First-principles data

## Ag6SbAsO8 (space group P23)
GGA-PBEsol results
remark: doubtful: the cell and its end members may not have kept one structure
ΔH_mix relative to Ag3AsO4 (P-43n) and Ag3SbO4 (P-43n): 4.899 meV/atom